* non-crystalline InGaZnO₄ formed by cooling at 3 kelvin per picosecond, Zn atom (bonded to 4 O; 2.42 Å from the defect) (the higher in coupling of 2 such) at interstitial H (charge +1; as a hydroxyl; nearest metals Ga at 2.2 Å, Zn at 2.4 Å, Zn at 2.4 Å, Zn at 2.5 Å and In at 2.7 Å): r²SCAN (remark: such values missed their lab check; a learned potential made the glass; the sign means little, as η is near 1) quadrupole coupling C_Q of ⁶⁷Zn -9.2 MHz, field-gradient asymmetry η 0.96
* interstitial boron at the coincidence-lattice interface between Si-terminated CoSi₂(111) and Si-terminated 3C-SiC(111), interfacial solute density of one atom per 1.10 nm², 9:13 surface cells in coincidence at 13.9°, SiC side strained by 1.5% and 1.5%: RPBE (remark: not checked against measurements; an idealized interface, with no sites tried inside the SiC; it's nearly two separate defects in one place) segregation energy from its most stable form, which pushes one Co off its site into an interstice, in bulk CoSi2 (negative if bound) (most stable site) -1.37 eV
* ZrN(100), starting from the clean surface, with 9.5 N per nm² each exchanged for 2 O, removal of one surface atom as Zr(g), surface area of 0.84 nm² per cell: RPBE//r2SCAN+rVV10 (remark: not checked against measurements; a rebuilt layer, which a real surface needn't reach; an upper bound; the slab may be too thin) removal energy (at the easiest site found, with any ligands taken from the surface) 7.22 eV
* a-InGaZnO (In:Ga:Zn = 3:1:2), O atom (bonded to 1 In, 1 Ga and 1 Zn; 3.26 Å from the defect) at interstitial H (charge -1; as a hydroxyl; nearest metals Zn at 2.4 Å, Zn at 2.5 Å, Ga at 2.9 Å, Ga at 3.2 Å and In at 3.3 Å): LAK on r2SCAN geometries (remark: such values missed their lab check; a learned potential made the glass; it may ionize in a larger cell; metals trap two of the electrons, and in HSE06 such forms are almost never as stable as charge +1; includes a lasting rearrangement of the glass) quadrupole coupling C_Q of ¹⁷O 4.55 MHz
* H abstraction from CH₃CH(CH₃)OH* forming CH₃CH(CH₂)OH* and H* on Rh(111) functionalized with 1.9 acac per nm², 1.57 nm² cell, acac: acetylacetonate: r2SCAN+rVV10//rev-vdW-DF2 (remark: the same calculation in rev-vdW-DF2 missed its lab check on clean surfaces' barriers; any barrier to entering the layer is left out; the slab's lower magnetic state isn't used) energy of the transition state relative to the gas-phase reactant -0.55 eV
* MgO (magnesium oxide), (B_Mg–Ti_Mg) defect complex, charge +2, spin 1/2, about C1 symmetry, nucleus: O with 1 Ti at 2.01 Å and 4 Mg at 2.02 to 2.11 Å, 2.01 Å from the atom with the most spin: r2SCAN on HSE06 geometries quadrupole coupling eQVzz/h of ¹⁷O -0.98 MHz, net spin on the atom (in its Voronoi cell) 0.018 electrons
* fluorinated (0001)-oriented alpha-phase Al₂O₃, fluorine areal density 10.2×10¹⁴ cm⁻², reaction Al(NMe3)* + NMe3(g) → Al(NMe3)2* at a top Al atom (originally bonded to 3 F and 3 O), after surface restructuring, in a cell of 1.37 nm²: ωB97M-V//r2SCAN+rVV10 (remark: not checked against measurements; a state may be metastable; the surface has many rebuilt forms, and lower ones may exist) reaction energy of the ligand's uptake -0.40 eV
* amorphous In-Zn-O with In:Zn = 1:5, Zn atom (with a share of the trapped electrons; neighbours O at 1.86, 1.92 and 1.93 Å; nearest metal Zn at 2.81 Å; 3.41 Å from the defect) at an O vacancy (charge 0; the missing O was bonded to 4 Zn; nearest metals Zn at 1.6 Å, Zn at 1.7 Å, Zn at 1.8 Å, Zn at 2.0 Å and Zn at 3.4 Å): HSE06 on r2SCAN geometries (remark: such values missed their lab check; a learned potential made the glass) quadrupole coupling C_Q of ⁶⁷Zn 55.3 MHz, field-gradient asymmetry η 0.25